Simulation summary

1. Mo3Si (Pm-3n), interstitial He, most stable site, He next to 3 Mo and 2 Si: r2SCAN minimum He-Mo distance 1.93 Å, minimum He-Si distance 2.29 Å, separation of the helium atom from the closest ideal He-neighboring molybdenum lattice site 1.73 Å